Calculated properties

Li₅Sn₂ [R3̄m, No. 166] by RPBE → N(E) within ~0.4 eV of EF 0.169 states/eV per atom
B1 ZrC, neutral vacancy on the C sublattice, 32 atoms/cell by optB86b-vdW → N(E) within ~0.4 eV of EF 0.226 states/eV per atom
LaIrIn5 [P4/mmm] by DFT (PBE) → N(E) within ~0.4 eV of EF 0.393 states/eV per atom
LiSb [P4/mmm, No. 123], neutral Sb-on-Li antisite defect, 32 atoms/cell by rSCAN (remark: doubtful) → N(E) within ~0.4 eV of EF 0.302 states/eV per atom
Fe₆AlInC₂ [Fm3̄m, No. 225], substitutional Hf impurity at the Fe site, 8.33% Hf doping by r2SCAN+rVV10 → N(E) within ~0.4 eV of EF 0.633 states/eV per atom, spin polarisation of the electronic states near the Fermi level -46.88 %, total magnetic moment per cell 23.86 Bohr magnetons, maximum local spin moment 2.306 Bohr magnetons
NbSi₂C₃ [P3m1, No. 156], neutral C-on-Si antisite defect (site 1 of 2), 24 atoms/cell by DFT (PBEsol) → N(E) within ~0.4 eV of EF 0.290 states/eV per atom
CuIn₅Se₈ [F4̄3m, No. 216], neutral vacancy on the In sublattice (4-fold site), 28 atoms/cell by r2SCAN meta-GGA → N(E) within ~0.4 eV of EF 0.577 states/eV per atom
Co₂ZrSi₂ [I4/mmm, No. 139], neutral vacancy on the Zr sublattice, 25 atoms/cell by DFT (PBEsol) → N(E) within ~0.4 eV of EF 0.542 states/eV per atom
HfTiN₂ [Pmmm, No. 47], substitutional S impurity at the N site (next to 2 Hf and 4 Ti), +0.5% biaxial strain in the (100) plane (cubic {110}), 1 in 16 substituted by DFT (PBEsol) → N(E) within ~0.4 eV of EF 0.373 states/eV per atom
RuCuAl₄ [P4/mmm, No. 123], neutral vacancy on the Ru sublattice, 24 atoms/cell by DFT-LDA → N(E) within ~0.4 eV of EF 0.425 states/eV per atom
Ag₃Zn₃Ge₂ [Pmm2, No. 25], neutral vacancy on the Ag sublattice (site 1 of 2), 32 atoms/cell by r2SCAN meta-GGA (remark: doubtful) → N(E) within ~0.4 eV of EF 0.275 states/eV per atom
Li₄Ga₄Al₂SnGe [Cm, No. 8] by r2SCAN+rVV10 → N(E) within ~0.4 eV of EF 0.258 states/eV per atom
Si₄GeSn₃ [Cm, No. 8], neutral Sn-on-Ge antisite defect, 32 atoms/cell by DFT (PBE) → N(E) within ~0.4 eV of EF 0.068 states/eV per atom
Ta₂NbWAl₁₂ [Pmmm, No. 47], substitutional Ge impurity at the Al site (site 1 of 6), 1/24 substitution by DFT (PBE) → N(E) within ~0.4 eV of EF 0.237 states/eV per atom
HfTi3N4 [Cmmm], neutral N vacancy (next to 1 Hf and 5 Ti), 32-atom cell by DFT (PBEsol) → N(E) within ~0.4 eV of EF 0.398 states/eV per atom
Ag [Fm-3m], neutral C interstitial, 27-atom cell by r2SCAN meta-GGA (remark: doubtful) → N(E) within ~0.4 eV of EF 0.298 states/eV per atom
AgZr₂ [I4/mmm, No. 139] by DFT (PBE) → N(E) within ~0.4 eV of EF 0.712 states/eV per atom
delta′-NbN by revPBE → N(E) within ~0.4 eV of EF 0.211 states/eV per atom
rutile IrO₂, substitutional Fe impurity at the Ir site, 1/8 substitution by DFT (PBEsol) → N(E) within ~0.4 eV of EF 0.513 states/eV per atom, spin polarisation of the electronic states near the Fermi level -3.09 %, total magnetic moment per cell 1.09 Bohr magnetons, maximum local spin moment 1.050 Bohr magnetons
Pt₃CuAl₄ [R3, No. 146], substitutional Sn impurity at the Al site (next to 1 Cu and 6 Pt), 12.5% Sn doping by DFT (PBEsol) → N(E) within ~0.4 eV of EF 0.261 states/eV per atom
ScS [Immm, No. 71], substitutional Zr impurity at the Sc site, -0.75% equibiaxial strain parallel to (110), Zr doping level 25% by DFT-LDA → N(E) within ~0.4 eV of EF 0.541 states/eV per atom
Hf₃Si₂ [P4/mbm, No. 127], substitutional Zr impurity at the Hf site (6-fold site), 16.7% Zr doping by WC → N(E) within ~0.4 eV of EF 0.682 states/eV per atom
ScAlGa [Imma, No. 74] by DFT (PBE) → N(E) within ~0.4 eV of EF 0.503 states/eV per atom
fluorite-type CoSi2 [Fm-3m] by RPBE → N(E) within ~0.4 eV of EF 0.364 states/eV per atom